DFT results

When CaPdF6 (space group R-3, #148) is calculated with DFT-r2SCAN, the rms vibrational amplitude of calcium along a single axis at T = 0 K is 0.054 Å, the rms vibrational amplitude of palladium along a single axis at T = 0 K is 0.038 Å and the rms vibrational amplitude of fluorine along a single axis at T = 0 K is 0.070 Å.